Ta2W3C2N3 (space group P3m1) by hybrid DFT (HSE06) → formation energy per atom -0.54 eV/atom
Ca3PI3 (space group Pmm2) by WC → formation energy per atom -1.55 eV/atom
LaHfNO2 (space group I212121) by vdW-DF-cx → formation energy per atom -3.13 eV/atom
Sr2OTe (space group P4/nmm) by SCAN (remark: doubtful: it includes the strain energy of another functional's geometry) → formation energy per atom -2.50 eV/atom
Ge3S5Se (space group R3) by r²SCAN+rVV10 → formation energy per atom -0.33 eV/atom
AlInAsBi (space group Pmm2) by DFT-PBEsol → formation energy per atom -0.06 eV/atom
PtAl4Ga (space group P4/mmm) by mBEEF → formation energy per atom -0.56 eV/atom
LaC3O6H3 (space group R3m) by DFT (r2SCAN) → formation energy per atom -1.59 eV/atom
Nb4Rh4Ga2BiSb (space group I-4) by r²SCAN+rVV10 → formation energy per atom -0.51 eV/atom
InSb2Te (space group P-1) by BLYP (remark: doubtful: it includes the strain energy of another functional's geometry) → formation energy per atom 0.01 eV/atom
NbHgI4 (space group C2/m) by PET-OMAD-S (machine-learned potential) (remark: doubtful: it includes the strain energy of another functional's geometry) → formation energy per atom -0.47 eV/atom
TiPtAl2 (space group P4/mmm) by LAK → formation energy per atom -0.74 eV/atom